DFT results

Within PBE0-D3(BJ) on r²SCAN+rVV10 geometries, the reaction Si-C + H2O → Si-OH + H-C of one molecule with one Si-C bond in a-SiCN:H with 39 at.% H (modeled as Si36N22C28H54) (one site chosen for a low-lying product: 1.89 Å bond, attacked Si with 1 H, 1 N and 2 C neighbors, leaving C with 1 H and 3 Si neighbors, angles to the bond 90°, 110° and 146°) (remark: not checked against measurements; the glass is a bond-switching model) is found to have an initial-state energy (molecule next to the bond) referenced to the free gas and the bare glass of -0.39 eV.